First-principles data

According to PBEsol, SnNbY (P4/nmm) has an average volume per atom of 23.2 Å³ per atom.
At the LDA level, the (10-10) surface of Ti2Al (P63/mmc) (7.8 Å film) shows a WF of 3.95 eV.
At the r2SCAN level, Al substituting for As (Al_As) in a sheet of SnAs (on 1 of 18 sublattice sites) shows a ΔE_sub of 1.55 eV.
According to r2SCAN, Zn substituting for Mg (Zn_Mg) in AgPt9Mg2 (P4/mmm) (on 1 of 4 sublattice sites) has an a of 3.949 Å, a cell length c of 11.75 Å, an average distance from the impurity site to the 12 nearest atoms of 2.760 Å and a relative variation of the volume per atom of -0.447 %.
At the HSE06 level, Cl substituting for S (Cl_S) in AgPd2S3 (P-3m1) (on 1 of 18 sublattice sites) (remark: doubtful: it includes the strain energy of another functional's geometry) shows a ΔE_sub of -0.24 eV.
At the MACE-MPA-0 (machine-learned potential) level, Co6Nb2Ta5 (R-3m) shows a G_Hill of 84.02 GPa, a Young's modulus (Voigt–Reuss–Hill average) of 225.3 GPa, a C11 of 360.8 GPa, a C12 of 162.3 GPa, a C13 of 174.6 GPa and a C33 of 383.1 GPa.
At the vdW-DF3-opt2 level, the SnGaAg2Ba(100) surface (P4/nmm) (d_slab = 7.1 Å) (remark: doubtful) shows a DOS near EF (about ±0.2 eV) of 0.501 states/eV per atom.
At the HSE06+D3(BJ) level, a sheet of Hf2TaS3Se3 (R3) (2 layers) shows a theoretical energy band gap of 0.00 eV.
According to PBEsol, the (001) surface of Cr (Pm-3n) (8.4 Å film) has a WF of 4.95 eV. In experiments on Cr (phase not stated), the work function is 4.5 eV (typical literature value).
At the PBEsol level, the CoLa2Ba(10-10) surface (P-3m1) (d_slab = 10.5 Å) shows a DOS near EF (about ±0.2 eV) of 1.151 states/eV per atom.
At the MVS level, the B2CS(110) surface (I-42d) (d_slab = 5.8 Å) shows an E_vac − E_CBM of 4.04 eV.
At the HISS level, neutral H in an interstitial position (H_i) in ZnPt9Sc2 (P4/mmm) (24-atom supercell) shows a DOS near EF (about ±0.4 eV) of 0.467 states/eV per atom.